Simulation summary

compound; space group; functional; result
La4Zn2TaVO12; P-1; r2SCAN+U; "shear modulus 61 GPa; elastic modulus (E) 163 GPa"
Mg8MoCd7Sn16As32; P-4; r2SCAN+rVV10; net magnetization 0.00 μB/atom
ordered Mg0.5Zn0.5Se (100) surface; Pmn2_1; r2SCAN+rVV10; specific surface energy 0.58 J/m^2
CsBC8 (0001) surface; P6_3/mmc; DFT (r2SCAN); specific surface energy 0.22 J/m^2